## Co-Ag-Zn compound CoAgZn₂ [P4/mmm], biaxial ε_∥ = -0.5%, (001) plane
PBEsol results
remark: doubtful
electronic density of states near the Fermi level (within about 0.2 eV): 0.537 states/eV per atom

## Mg₃H₄O₅ [P3̄m1], uniaxial strain ε = +2.4% along [11̄00]
PBE+D3(BJ) results
hole conductivity effective mass (directional harmonic mean): 1.242 m_0
E(ε) − E(0): 2.183 meV atom⁻¹
longitudinal stress in uniaxial tension (+) or compression (−): 3.886 GPa

## KFeHf₂F₁₁ (potassium iron hafnium fluoride) [Cm]
r²SCAN results
largest local spin magnetic moment μ_spin: 3.730 μB

## Au₃AsS₃ [R3c]
HSE06@PBE results
theoretical minimum direct energy gap: 2.214 eV

## bcc rubidium
PBEsol results
electronic density of states near the Fermi level (within about 0.2 eV): 0.887 states/eV per atom
average Fermi velocity: 7.352 10⁵ m/s
arithmetic mean of the Voigt and Reuss shear moduli: 0.94 GPa
E_Hill: 2.54 GPa
stiffness matrix element C11: 3.34 GPa
stiffness matrix element C12: 2.81 GPa
lab value: shear modulus = 0.91 GPa (bcc, 298 K), Young's modulus = 2.35 GPa (bcc, 300 K, annealed), C11 = 2.96 GPa (single crystal, 298 K), C12 = 2.44 GPa (single crystal, 298 K)

## CdZn₂S₃ (cadmium zinc sulfide) [P3m1], fixed CdZn₂Se₃ cell
Stillinger-Weber (force field) results
arithmetic mean of the Voigt and Reuss shear moduli: 36.82 GPa
E_Hill: 90.47 GPa
stiffness matrix element C11: 111.0 GPa
stiffness matrix element C12: 32.19 GPa
stiffness matrix element C13: 26.08 GPa
stiffness matrix element C33: 109.4 GPa

## Sn₂GeSeTe₂ [P3̄m1], (0001)-plane biaxial strain: +1.6%, cell clamped out of plane
PBEsol results
avg. NN distance r_NN: 3.007 Å
distance from germanium to the closest atom in its first coordination shell: 3.002 Å
maximum first-shell Ge–neighbour separation r_max: 3.002 Å

## La₂ScTiO₆ (lanthanum scandium titanium oxide) [Fm3̄m]
LDA results
remark: doubtful: it includes the strain energy of another functional's geometry
formation enthalpy: -3.66 eV atom⁻¹

## InB₇N₈ [Cmm2], under 2 GPa pressure
rev-vdW-DF2 results
electron effective mass: 0.82 m_0

## Sn₅Ge (tin germanide) [Cm], biaxial ε_∥ = +1.2%, (010) plane
TPSS results
electronic density of states near the Fermi level (within about 0.4 eV): 0.107 states/eV per atom

## VS₂ (vanadium disulfide), nanosheet
r²SCAN results
remark: doubtful
average in-plane Young's modulus of the sheet: 81.59 N/m
largest local spin magnetic moment μ_spin: 1.187 μB

## Cu₂TaNbS₆ (copper tantalum niobium sulfide) [Pmc2₁]
r²SCAN0 results
theoretical minimum direct energy gap: 1.967 eV

## Ge4SSe2Te [Cm]
GLLB-SC results
hole conductivity effective mass (directional harmonic mean): 0.476 m_0

## HfSi3O8 [P3m1]
RPBE results
remark: doubtful: it includes the strain energy of another functional's geometry
formation enthalpy: -2.69 eV atom⁻¹

## TiO₂ (titanium dioxide) [P6₂22], biaxial ε_∥ = +2%, (101̄0) plane
GFN1-xTB (tight binding) results
theoretical bandgap energy: 3.07 eV
lab value: unstrained TiO2 (anatase, I41/amd): band gap = 3.3 eV (298 K, stated as direct)

## cinnabar-phase mercury selenide
LDA results
formation enthalpy: -0.14 eV atom⁻¹
lab value: HgSe (cubic, F-43m): formation enthalpy = -59 kJ/mol, or -0.306 eV/atom

## Li-Cd-Ga compound Li₆CdGa₅ [P3m1]
SevenNet-0 (machine-learned potential) results
arithmetic mean of the Voigt and Reuss shear moduli: 4.53 GPa
E_Hill: 13.02 GPa
stiffness matrix element C11: 45.50 GPa
stiffness matrix element C12: 31.87 GPa
stiffness matrix element C13: 24.36 GPa
stiffness matrix element C33: 59.03 GPa

## ZrRu₂N₃ (zirconium ruthenium nitride) [I4/mmm]
PBE results
net magnetization: 0.21 Bohr magnetons per atom

## InGa2AlO6 [R3], -2.4% biaxial strain in the (0001) plane
PBE results
remark: doubtful
hole conductivity effective mass (directional harmonic mean): 3.016 m_0

## Cu₂O (cuprous oxide) [Pn3̄m], uniaxial strain ε = +3% along [111]
PBEsol results
lattice constant a: 4.249 Å
mass per unit volume: 6.203 g/cm³
avg. NN distance r_NN: 1.840 Å
distance from copper to the closest atom in its first coordination shell: 1.840 Å
maximum first-shell Cu–neighbour separation r_max: 1.843 Å
mean lateral strain ε_lat: -1.519 %
lab value: unstrained Cu2O (cubic, Pn-3m): a = 4.27 Å (300 K); unstrained Cu2O (cuprite, Pn-3m): density = 5.9 g/cm³

## Ga₅InN₆ (gallium indium nitride) [Cm]
vdW-DF-C09 results
theoretical minimum direct energy gap: 1.183 eV

## InGaPSb [P3m1], fixed InGaAsSb cell
PBE results
arithmetic mean of the Voigt and Reuss shear moduli: 27.72 GPa
E_Hill: 66.98 GPa
stiffness matrix element C11: 78.89 GPa
stiffness matrix element C12: 22.53 GPa
stiffness matrix element C13: 12.16 GPa
stiffness matrix element C33: 92.63 GPa

## Sc₂InN₃ (scandium indium nitride) [I4/mmm], uniaxial strain ε = +0.75% along [110]
MACE-MPA-0+D3(BJ) (machine-learned potential) results
E(ε) − E(0): 0.585 meV atom⁻¹
longitudinal stress in uniaxial tension (+) or compression (−): 2.100 GPa

## Ba₂ZrTiO₆ (barium zirconium titanium oxide) [P4/mmm], biaxial ε_∥ = +1.5%, (001) plane
PBEsol results
cell volume per atom: 14.0 Å³/atom